Computed values

VSbO5 (space group C2/c, no. 15) by r²SCANh → calculated direct gap E_g^dir 3.32 eV, calculated electronic band gap E_g with SOC included 3.32 eV, volumetric mass density 4.20 g cm⁻³, decomposition energy ΔE_d (compound minus competing phases) -29 meV per atom
AgGaGe2Se6(110) (space group Cc, no. 9) by r²SCAN+rVV10 → surface formation energy 0.39 J m-2